DFT results

At the SevenNet-0 (machine-learned potential) level, V(Al)^× (next to 1 As and 3 P) in Al2PAs (R3m) (biaxially strained by +1.2% in the (0001) plane ({111} in cubic notation), cell of 52 atoms, elemental reference states) shows a defect formation enthalpy ΔH_f of 2.96 eV.